Simulation summary

* cubic BiRh7 (Fm-3m, cubic): r2SCAN CIE L* 89, a* value -4, CIE b* 8, CIELAB chroma 9
* tetragonal NiLa4B14 (P4/mnc, tetragonal): r2SCAN CIE L* 68, a* value 1, CIE b* 4, CIELAB chroma 4
* TaMo2Cr (P4mm): r2SCAN CIE L* 81, a* value 0.00, CIE b* -1, CIELAB chroma 1
* rhombohedral CuNi2La (R-3m, rhombohedral): r2SCAN CIE L* 79, a* value 2, CIE b* 1, CIELAB chroma 2
* TiW (P4/nmm): r2SCAN CIE L* 79, a* value 0.00, CIE b* 4, CIELAB chroma 4
* DyAsS (Pnma): r2SCAN CIE L* 73, a* value 1, CIE b* 10, CIELAB chroma 10
* monoclinic CuMg11Y (C2/m, monoclinic): r2SCAN CIE L* 90, a* value 0.00, CIE b* -1, CIELAB chroma 1
* CaMn2Ga9 (P6/mmm): r2SCAN CIE L* 81, a* value 2, CIE b* -3, CIELAB chroma 4
* monoclinic Cu2Ir (C2/m, monoclinic): r2SCAN CIE L* 82, a* value 0.00, CIE b* 0.00, CIELAB chroma 0.00
* orthorhombic Cu3Pd2La (Cmmm, orthorhombic): r2SCAN CIE L* 82, a* value -1, CIE b* 4, CIELAB chroma 4
* tetragonal AlAuCu (I4mm, tetragonal): r2SCAN CIE L* 82, a* value 7, CIE b* 6, CIELAB chroma 10
* MnPd2Au (P4/mmm): r2SCAN CIE L* 83, a* value -4, CIE b* -1, CIELAB chroma 4
* monoclinic Ca4Ge5Si2 (P2/m, monoclinic): r2SCAN CIE L* 74, a* value 0.00, CIE b* -3, CIELAB chroma 3
* Sc2CuZn2 (C2/m): r2SCAN CIE L* 78, a* value 3, CIE b* 7, CIELAB chroma 7
* Zr5RuRh4 (P4/mmm): r2SCAN CIE L* 70, a* value 6, CIE b* 4, CIELAB chroma 7
* orthorhombic Cu10MgCa (Pmmm, orthorhombic): r2SCAN CIE L* 85, a* value 3, CIE b* 7, CIELAB chroma 7
* hexagonal FeTi6Sb2 (P-62m, hexagonal): r2SCAN CIE L* 76, a* value 3, CIE b* 1, CIELAB chroma 3
* tetragonal Zn4PdCa5 (P4/mmm, tetragonal): r2SCAN CIE L* 78, a* value 10, CIE b* 3, CIELAB chroma 10
* tetragonal Bi2Eu2Sr2O (I4/mmm, tetragonal): r2SCAN+rVV10 CIE L* 63, a* value 1, CIE b* -6, CIELAB chroma 6
* orthorhombic Zr4HfMg2 (Cmmm, orthorhombic): r2SCAN CIE L* 83, a* value 2, CIE b* 3, CIELAB chroma 4
* Mg8PtSn2 (Immm): r2SCAN CIE L* 87, a* value -2, CIE b* -1, CIELAB chroma 3
* cubic Ni6Sc3Ge2 (Im-3m, cubic): r2SCAN CIE L* 83, a* value 4, CIE b* 8, CIELAB chroma 9
* Ni2FeSi (P4/mmm): r2SCAN CIE L* 85, a* value -3, CIE b* 6, CIELAB chroma 7
* orthorhombic Sc5CP2 (Pbam, orthorhombic): r2SCAN CIE L* 62, a* value 9, CIE b* -10, CIELAB chroma 13
* tetragonal YB4 (yttrium tetraboride) (P4/mbm, tetragonal): r2SCAN CIE L* 65, a* value 7, CIE b* 1, CIELAB chroma 7
* Sr8Pd3Pt2 (Cmmm): r2SCAN CIE L* 80, a* value -1, CIE b* 12, CIELAB chroma 12
* orthorhombic CuPd2Ba2 (Immm, orthorhombic): r2SCAN CIE L* 71, a* value 5, CIE b* -2, CIELAB chroma 5
* tetragonal Rh2TbB2C (I4/mmm, tetragonal): r2SCAN CIE L* 76, a* value 0.00, CIE b* -2, CIELAB chroma 2
* cubic InCo4Ti (F-43m, cubic): r2SCAN CIE L* 81, a* value 2, CIE b* 2, CIELAB chroma 2
* tetragonal Ni2Mg2Ca (I4/mmm, tetragonal): r2SCAN CIE L* 84, a* value 1, CIE b* -1, CIELAB chroma 1
* rhombohedral YLaAs2 (R-3m, rhombohedral): r2SCAN+rVV10 CIE L* 65, a* value 3, CIE b* -1, CIELAB chroma 3
* rhombohedral Rh4TaMg3 (R-3m, rhombohedral): r2SCAN CIE L* 77, a* value 3, CIE b* 1, CIELAB chroma 3